tetragonal barium tritelluride (BaTe3) (P-421m), uniaxial [100] strain of +2.4% by PBE => lowest optical phonon frequency at Γ (imaginary shown as negative) 26.67 cm^-1
rhombohedral magnesium germanium nitride (MgGeN2) (R-3m) by PBEsol => lowest optical phonon frequency at Γ (imaginary shown as negative) 213.1 cm^-1, relative permittivity εr (electronic contribution, averaged over directions) 6.226, long-wavelength index of refraction (isotropic average) 2.495, ne − no -0.206
monoclinic CuGaSiO4 (Cc), +3% (001) biaxial strain by r2SCAN => lowest optical phonon frequency at Γ (imaginary shown as negative) 81.87 cm^-1
tetragonal GeTi2SnS6 (P4/mmm) by PET-OMAD-S (machine-learned potential) => lowest optical phonon frequency at Γ (imaginary shown as negative) -189.7 cm^-1
hexagonal Ba3P (P63/mcm), pressurized to 6 GPa by LDA => lowest optical phonon frequency at Γ (imaginary shown as negative) -58.74 cm^-1
tetragonal NaBiF2Cl2 (P4mm) by SevenNet-l3i5 (machine-learned potential) => lowest optical phonon frequency at Γ (imaginary shown as negative) -30.90 cm^-1
orthorhombic Cs2Pt3S2Se2 (Fmm2), [100] axis strained by +3%, remaining dimensions unchanged by PBEsol => lowest optical phonon frequency at Γ (imaginary shown as negative) 41.81 cm^-1
hexagonal AlB5P6 (P-6m2) by PET-OMAD-S+D3(BJ) (machine-learned potential) => lowest optical phonon frequency at Γ (imaginary shown as negative) -437.9 cm^-1
Ba2CaMoO6 (Fm-3m), +1.5% biaxial strain in the (001) plane by PBE => lowest optical phonon frequency at Γ (imaginary shown as negative) -98.70 cm^-1, relative permittivity εr (electronic contribution, averaged over directions) 4.761, long-wavelength index of refraction (isotropic average) 2.182, ne − no 0.003
trigonal TaNb2P3 (P-3m1) by MACE-MPA-0 (machine-learned potential) => lowest optical phonon frequency at Γ (imaginary shown as negative) 70.32 cm^-1
cubic PtSn2 (Fm-3m), cell parameters taken from PtAl2 by PET-MAD-S 1.6 (machine-learned potential) => lowest optical phonon frequency at Γ (imaginary shown as negative) 235.8 cm^-1
cubic AgPd2Sn (F-43m) by MACE-MPA-0 (machine-learned potential) => lowest optical phonon frequency at Γ (imaginary shown as negative) 108.1 cm^-1
trigonal Al2NP (P3m1) by SevenNet-l3i5 (machine-learned potential) => lowest optical phonon frequency at Γ (imaginary shown as negative) 143.3 cm^-1
trigonal barium titanium trisulfide (BaTiS3) (P3m1) by MACE-MPA-0 (machine-learned potential) => lowest optical phonon frequency at Γ (imaginary shown as negative) 69.86 cm^-1
2H-tungsten(IV) selenide (P63/mmc), shear strain of +4.5% between the [1-100] and [0001] directions by PBE+D3(BJ) => lowest optical phonon frequency at Γ (imaginary shown as negative) 21.34 cm^-1, relative permittivity εr (electronic contribution, averaged over directions) 13.11, long-wavelength index of refraction (isotropic average) 3.621; vs experiment: unstrained WSe2 (P63/mmc): refractive index = 4.5 (at 589 nm, only one index listed)
GeSi7 (Pmm2), at 4 GPa by GFN1-xTB (tight binding) => lowest optical phonon frequency at Γ (imaginary shown as negative) 84.37 cm^-1
MgZn3O4 (P-4m2), +4.5% uniaxial strain along [110], other dimensions held by PBEsol => lowest optical phonon frequency at Γ (imaginary shown as negative) 104.4 cm^-1
hexagonal gallium(III) arsenide (GaAs) (P63/mmc) by GFN1-xTB (tight binding) (remark: doubtful: it relaxed to a cell whose proportions differ from the given one's by over 8%) => lowest optical phonon frequency at Γ (imaginary shown as negative) -82.40 cm^-1
cubic perovskite strontium titanium oxide, -2% (001) biaxial strain by LDA => lowest optical phonon frequency at Γ (imaginary shown as negative) -133.8 cm^-1, relative permittivity εr (electronic contribution, averaged over directions) 6.324; vs experiment: unstrained SrTiO3 (Pm-3m): electronic permittivity = 6.2 (from n squared)
tetragonal zirconium silicon telluride (ZrSiTe) (P4/nmm), -0.5% (100) biaxial strain by PBE+D3(BJ) => lowest optical phonon frequency at Γ (imaginary shown as negative) 92.41 cm^-1
monoclinic LiCa4GaAs4 (Cm) by PBE => lowest optical phonon frequency at Γ (imaginary shown as negative) 78.95 cm^-1
rhombohedral GaBAs2 (R3m), +2% (10-10) biaxial strain by PBE+D3 => lowest optical phonon frequency at Γ (imaginary shown as negative) 77.78 cm^-1
cubic perovskite rubidium cadmium trichloride by PET-OMAD-S (machine-learned potential) => lowest optical phonon frequency at Γ (imaginary shown as negative) 35.53 cm^-1
α-magnesium dichloride (R-3m) by PBE+D3(BJ) => lowest optical phonon frequency at Γ (imaginary shown as negative) 156.9 cm^-1